Simulation summary

1. Al2As4Sr3 (C2/c, monoclinic): DFT (PBEsol) mean atomic volume 26.4 A^3/atom
2. Te2Y (P4/nmm, tetragonal), neutral N interstitial, supercell size: 24 atoms: vdW-DF-C09 (remark: doubtful) DOS within ~0.4 eV of E_F 0.413 states/eV per atom
3. KMnSb (P4/nmm), (100) surface, 9.1 Å film: r2SCAN meta-GGA (remark: not the ground state) net magnetic moment μ 1.55 μ_B/atom
4. MoTa(110) slab (I4/mmm, tetragonal), 11.2 Å thick film: r2SCAN meta-GGA specific surface energy 3.49 J/m²
5. antifluorite Mg2Ge (Fm-3m), Hf substituting for Mg, 1 in 16: HSE06 hybrid DFT (remark: doubtful: the moment doesn't fit the electron count, so bands are partly filled on this k-mesh) computed largest eigenvalue gap in the neighborhood of the Fermi level 0.662 eV, computed gap between the highest occupied and lowest unoccupied levels 0.000 eV, net spin magnetic moment per cell 0.750 μ_B, highest spin moment of any atom 0.302 μ_B; vs measured: undoped Mg2Ge (CaF2 type, Fm-3m): band gap 0.57 eV (indirect, optical)
6. LaFeAl4 (Pmma), Zn substituting for Al (next to 6 Al, 2 Fe and 4 La), 1 in 16: r2SCAN meta-GGA length of lattice vector a 7.680 Å, lattice constant b 4.056 Å, cell length c 7.030 Å, mean dopant–neighbour distance over the 12 closest atoms 2.987 Å, change in average atomic volume -0.158 %
7. Hf2TaNb3C6 (P-3m1), neutral C vacancy (next to 3 Hf and 3 Nb), 48-atom cell, from the pure elements: HSE06 hybrid DFT (remark: doubtful: it includes the strain energy of another functional's geometry) defect formation enthalpy ΔH_f 0.88 eV
8. Au2CaMg (P4/mmm, tetragonal), neutral antisite Mg on the Ca sublattice, supercell size: 32 atoms: optB88-vdW DOS within ~0.4 eV of E_F 0.374 states/eV per atom